Computed values

Within rev-vdW-DF2, solid Ru(C9H12)(C10H8) (C9H12 has SMILES C1=CC2CC=CC(C1)C2, C10H8 has SMILES c1ccc2ccccc2c1) (crystalline molecular solid, P-1 symmetry, primitive-cell Z = 2) is found to have an average Ru-C bond distance of 2.229 angstrom, a shortest intermolecular hydrogen–hydrogen contact distance of 2.01 angstrom, a min. intermol. C-H dist. of 2.62 angstrom and a shortest intermolecular carbon–carbon contact distance of 3.42 angstrom.

solid Ru(C11H17)(C7H5F6) (C11H17 has SMILES CCc1c(C)c(C)[c-](C)c1C, C7H5F6 has SMILES C=C(C=C([CH2-])C(F)(F)F)C(F)(F)F) (molecular solid, SG P21, 2 f.u./primitive cell) was studied in rev-vdW-DF2, where its average Ru-C bond distance equals 2.195 angstrom, its min. intermol. C-H dist. equals 2.66 angstrom, its shortest intermolecular hydrogen–hydrogen contact distance equals 2.31 angstrom and its shortest intermolecular carbon–carbon contact distance equals 3.49 angstrom.